Calculated properties

single Ru atom on freestanding h-BN monolayer with a 21.8° tilt grain boundary of pentagon-heptagon (5-7) pairs containing N-N bonds was studied in r2SCAN+rVV10 (remark: this method missed its lab check), where its binding energy (at its deepest site, against the free atom, positive if bound) equals 1.89 eV, its energy relative to bulk Ru (at its deepest site) equals 4.78 eV and its energy relative to an adatom on the pristine sheet (at its deepest site) equals -1.00 eV.